{"formula": "HCOOH* → HCOO* + H* step on ruthenium(10-15) carrying 1.2 preadsorbed 1,3-cyclohexadiene (chd) molecules per nm²", "case": "1.69 nm² cell, chd: 1,3-cyclohexadiene", "xc": "optB88-vdW//rev-vdW-DF2", "remark": "the same calculation in rev-vdW-DF2 missed its lab check on clean surfaces' barriers; the clean surface's cell may differ in width", "E_TS(covered) − E_TS(clean), both relative to the gas phase [eV]": 0.02}
{"formula": "formation of CH₃C(CH₂)(CH₃)NH₂* and H* from (CH₃)₃CNH₂* on the Rh(111) slab with Cp preadsorbed at a surface density of 1.9 nm⁻²", "case": "A = 1.57 nm²", "xc": "RPBE//rev-vdW-DF2", "remark": "the clean surface's cell may differ in width", "E_TS(covered) − E_TS(clean), both relative to the gas phase [eV]": 0.59}
{"formula": "Ir(CH₂CHCH₂)₃* → Ir(CH₂CHCH₂)₂(CH₂CHCH)* + H* on Ir(111) precovered with 7.4 O/nm²", "case": "A = 1.61 nm²", "xc": "rev-vdW-DF2", "remark": "this method missed its lab check on clean surfaces' barriers; the barrier may be too low, as DFT didn't follow the whole path; the clean surface was searched harder than the layer; it binds differently on the clean surface", "E_TS(covered) − E_TS(clean), both relative to the gas phase [eV]": 0.73}
{"formula": "conversion of surface-bound CH₃CH₂OH to surface-bound CH₃CHOH and one H adatom on Mo(110) with acac preadsorbed at an areal density of 2.3 nm⁻²", "case": "1.75 nm² cell, acac: acetylacetonate", "xc": "r2SCAN+rVV10//rev-vdW-DF2", "remark": "the same calculation in rev-vdW-DF2 missed its lab check on clean surfaces' barriers; the layer has a lower arrangement that the search missed; the clean surface's cell may differ in width", "E_TS(covered) − E_TS(clean), both relative to the gas phase [eV]": 0.30}